TiVMn2 (space group P4/mmm, No. 123) by DFT-r2SCAN => interband ε2 (0.5 eV) 52, interband ε2 (0.75 eV) 55, interband ε2 (1 eV) 38, interband ε2 (1.25 eV) 26, interband ε2 (1.5 eV) 25, interband ε2 (2 eV) 19
V3C (space group Pmmn, No. 59) by DFT-r2SCAN => interband ε2 (3 eV) 24, interband ε2 (5 eV) 9.7
CaAg11Zn (space group C2/m, No. 12) by DFT-r2SCAN => interband ε2 (3 eV) 1.8, interband ε2 (5 eV) 4.2
Y2Pd3AgAl4 (space group P-4m2, No. 115) by DFT-r2SCAN => interband ε2 (0.5 eV) 108, interband ε2 (0.75 eV) 42, interband ε2 (1 eV) 28, interband ε2 (1.25 eV) 19, interband ε2 (1.5 eV) 14, interband ε2 (2 eV) 7.5
Y2RhIr3Ga4 (space group P-4m2, No. 115) by DFT-r2SCAN => interband ε2 (3 eV) 13, interband ε2 (5 eV) 6.7
Y3NiPd2 (space group P2_1/m, No. 11) by DFT-r2SCAN => interband ε2 (3 eV) 10, interband ε2 (5 eV) 6.6
Fe4Rh (space group C2/m) by DFT-r2SCAN => interband ε2 (3 eV) 18, interband ε2 (5 eV) 6.7
Sr2Pt3CuGe4 (space group P-4m2, No. 115) by DFT-r2SCAN => interband ε2 (3 eV) 6.9, interband ε2 (5 eV) 6.2
YMgPt2 (space group P4/mmm, No. 123) by DFT-r2SCAN => interband ε2 (3 eV) 6.1, interband ε2 (5 eV) 7.4
PtAg8Au2 (space group Immm, No. 71) by DFT-r2SCAN => interband ε2 (0.5 eV) 72, interband ε2 (0.75 eV) 56, interband ε2 (1 eV) 30, interband ε2 (1.25 eV) 16, interband ε2 (1.5 eV) 11, interband ε2 (2 eV) 9.0
Y5Ni2Au2 (space group Cmce, No. 64) by DFT-r2SCAN => interband ε2 (3 eV) 11, interband ε2 (5 eV) 4.8
La3MgCu3 (space group Cmcm, No. 63) by DFT-r2SCAN => interband ε2 (0.5 eV) 85, interband ε2 (0.75 eV) 59, interband ε2 (1 eV) 50, interband ε2 (1.25 eV) 39, interband ε2 (1.5 eV) 27, interband ε2 (2 eV) 16